First-principles data

## natisite-type Li2VSiO5
r2SCAN results
frequency of the lowest Γ-point optical mode: 107 cm^-1
maximum phonon frequency ω_max at the Gamma point (no NAC): 1004 cm^-1

## monoclinic La1 Mo1 O4 [C2/c]
r2SCAN+U results
frequency of the lowest Γ-point optical mode: 108 cm^-1

## pyrochlore Y2Mn2O7
r2SCAN results
frequency of the lowest Γ-point optical mode: 70 cm^-1

## cubic Mn1 O4 Sc2 [Fd-3m]
r2SCAN+U results
frequency of the lowest Γ-point optical mode: 129 cm^-1

## tetragonal Gd2Mo3O12
r2SCAN results
frequency of the lowest Γ-point optical mode: 36 cm^-1

## orthorhombic Bi3 Fe1 O6 [Cmc2_1]
r2SCAN results
frequency of the lowest Γ-point optical mode: -93 cm^-1

## α-Hg2MoO4
r2SCAN+D4 results
frequency of the lowest Γ-point optical mode: 46 cm^-1
maximum zone-center phonon frequency with LO-TO splitting: 903 cm^-1
out-of-plane static dielectric constant: 12.36

## boron subarsenide (B6As)
r2SCAN+rVV10 results
frequency of the lowest Γ-point optical mode: 238 cm^-1
maximum zone-center phonon frequency with LO-TO splitting: 1026 cm^-1

## murdochite-type Ni6MnO8
r2SCAN+U results
frequency of the lowest Γ-point optical mode: 155 cm^-1

## rhombohedral Cd4 Hg1 Te5 [R3m]
r2SCAN+rVV10 results
frequency of the lowest Γ-point optical mode: 17 cm^-1
maximum zone-center phonon frequency with LO-TO splitting: 164 cm^-1

## Lu17MnAl6O36 [P1]
r2SCAN results
frequency of the lowest Γ-point optical mode: 75 cm^-1
maximum phonon frequency ω_max at the Gamma point (no NAC): 700 cm^-1

## orthorhombic Ga1 Gd3 O6 [Cmc2_1]
r2SCAN results
frequency of the lowest Γ-point optical mode: 71 cm^-1

## monoclinic Al12 O24 Se2 Sr7 W1 [Cm]
r2SCAN results
frequency of the lowest Γ-point optical mode: 28 cm^-1
maximum phonon frequency ω_max at the Gamma point (no NAC): 972 cm^-1

## InGe2SbTe5 [P3m1]
r2SCAN+rVV10 results
frequency of the lowest Γ-point optical mode: -49 cm^-1
maximum phonon frequency ω_max at the Gamma point (no NAC): 174 cm^-1

## rhombohedral Mg1 Ni4 O8 [R-3m]
r2SCAN+U results
frequency of the lowest Γ-point optical mode: 182 cm^-1

## Ca3Mn2O7 [Cmc21]
r2SCAN results
frequency of the lowest Γ-point optical mode: 120 cm^-1

## Mn2GeO4 [Pnma]
r2SCAN+U results
frequency of the lowest Γ-point optical mode: 42 cm^-1

## hexagonal Bi2 Ca3 Sb1 [P6_3/mcm]
r2SCAN+rVV10 results
frequency of the lowest Γ-point optical mode: 46 cm^-1
maximum phonon frequency ω_max at the Gamma point (no NAC): 190 cm^-1

## monoclinic Ni1 O4 W1 [P2/c]
r2SCAN+U results
frequency of the lowest Γ-point optical mode: 99 cm^-1

## orthorhombic NdCrO3
r2SCAN results
frequency of the lowest Γ-point optical mode: 94 cm^-1